Simulation summary

Task: estimate the rev-vdW-DF2 result for the band of the antisymmetric In-C stretch of CH3 bonded to In (one mode per cell) at the reacting site after the step O-H* + InMe3 → O-InMe2* + CH4 on hydroxylated (-111) surface of monoclinic HfO2 with 2.3 terminal OH/nm² and 2.3 bridging OH/nm² (1.3 nm² cell) (remark: the product may have lower forms).
Answer: average interatomic distance in the bonds that stretch 2.162 Å

Task: estimate the rev-vdW-DF2 result for Ru(CH3NC(CH3)NCH2)(Me-amd)(CO)2 adsorbed on Al/Ru-terminated RuAl(110) (Me-amd: N,N'-dimethylacetamidinate).
Answer: d(C–O) in the adsorbate 1.25 Å

Q: What does PBEsol give for the band of the O-H stretch of hydrogen-bonded OH bonded to Si (one mode per cell) at the reacting site before the step O-HfCl3* + HCOOH → O-HfCl2(O2CH)* + HCl (earlier: HfCl4 binds at O-H and loses Cl as HCl) on (101) surface of α-cristobalite SiO2 with 4.9 Q³ silanols/nm² (1.6 nm² cell)?
A: The average interatomic distance in the bonds that stretch is 0.985 Å.

Q: What does PBE0-D3(BJ) on r2SCAN+rVV10 geometries give for the reaction Si-H + HBr → Si-Br + H2 of one molecule with one Si-H bond in a-Si:H with 10 at.% H (H12Si108 model) (at one 1.5 Å bond picked for a low product, with the attacked Si bonded to 1 H and 3 Si, and the leaving H to 1 Si) (remark: barely checked against measurements; a learned potential made the glass; probably about 0.2 eV too low, to judge by coupled cluster on molecules)?
A: The energy barrier relative to the most stable pre-reaction complex at the bond is 0.74 eV.

Task: estimate the harmonic transition-state theory on rev-vdW-DF2 result for the reaction MoCp(CO)2(NO)* → Mo(CO)2(NO)* + (Cp)* on Mo(321) precovered with 10.8 H per nm² (1.67 nm² cell) (remark: this method missed its lab check on clean surfaces' barriers; an adsorbed state may be short-lived; the barrier may be far too high, as the path may not begin at the reactant's lowest pose; only an estimate, as no saddle converged; may be too fast, as any rise to the separated fragments isn't counted).
Answer: log10 k_f(200 °C) in s⁻¹ -15.2, log10 k_f(300 °C) in s⁻¹ -10.2 and log10 k_f(400 °C) in s⁻¹ -6.7

Task: estimate the PBEsol on HSE06 geometries result for a defect pair of a Be dopant on a Ga site and a Fe dopant on a Ga site in wurtzite gallium mononitride (charge 0, spin 3, about C1 symmetry, nucleus: N with 3 Ga at 1.94 Å, 3.83 Å from the atom with the most spin) (remark: a state with opposed spins is lower; not HSE06's ground state; not a gapped ground state in this method).
Answer: ¹⁴N isotropic hyperfine coupling constant 3.07 MHz, dipolar hyperfine coupling T of ¹⁴N (A∥ = A_iso + 2T) 4.33 MHz, ¹⁴N quadrupole coupling constant e²qQ/h 2.56 MHz and integrated spin magnetization in the atom's Voronoi volume 0.570 electrons

Q: What does rev-vdW-DF2 give for the dissociation of adsorbed CH3C(CH3)OH into adsorbed CH3C(CH2)OH and H on W(110) (remark: this method missed its lab check)?
A: The forward activation barrier from the adsorbed reactant is 0.44 eV.

Task: estimate the r2SCAN+rVV10 result for a Cl atom (bonded to Si) of intact adsorbed SiCl3 on pristine Cu(111) (coverage 1.14 per nm²).
Answer: Cl-Si bond distance 2.06 Å and height h above the top non-H atom of the adsorbate-free slab 3.5 Å

Q: What does ωB97M-V/SMD//B3LYP-D4 give for the aqueous cleavage of the Si-O bond of Si(OH)2F-OSi(OH)3 (a cluster model of SiO2) by HF2⁻ (no further explicit waters, etchant at 1 mol/L, associative path) (remark: this method missed its lab check; with so few waters the barrier may be far off)?
A: The activation free energy at 25 °C (largest rise from the reactants or any earlier minimum) is 37.7 kJ/mol, the base-10 logarithm of the per-bond Eyring rate in s⁻¹ at 25 °C and an etchant concentration of 1 mol L⁻¹ is 6.2 and the log10 k_Eyring (second order, per bond, k in L mol⁻¹ s⁻¹, dilute limit, 25 °C) is 9.1.

Q: What does RPBE on r2SCAN geometries give for solute Mg atoms in orthorhombic dinickel silicide (Ni2Si) (No. 62) (rich limits set by the pure elements or spontaneous vacancies, ignoring other compounds) (remark: the same calculation in r2SCAN missed its lab check)?
A: The activation energy for Ni-vacancy-mediated diffusion at equilibrium under Ni-rich conditions, referenced to the most stable site is 3.95 eV and the equilibrium E_a for Ni-vacancy-assisted diffusion from the ground-state site, Si-rich is 1.51 eV.

Q: What does DD-r2SCAN give for B on Si's site next to Mg on Si's site in 4H-SiC (P63mc) (on the quasi-cubic site of Si and the quasi-cubic site of Si, net spin 2 μB at charge -1 and 1 μB at charge -2) (remark: the spin is unsure)?
A: The mass-weighted structural difference ΔQ = (Σ m_i ΔR_i²)^½ between charge states -1 and -2 is 0.77 amu^½ Å and the maximum displacement of any atom between the q = -1 and q = -2 geometries is 0.07 Å.

Q: What does r2SCAN give for an O atom (bonded to 2 In and 1 Ga at 1.85 to 2.20 Å) in a-In–Ga–Zn–O with cation ratio In:Ga:Zn = 10:1:1 (defect-free, quenched sample 7) (remark: such values missed their lab check; a learned potential made the glass)?
A: The C_Q (e²qQ/h) of ¹⁷O is 5.25 MHz and the asymmetry parameter of the nuclear quadrupole interaction is 0.65.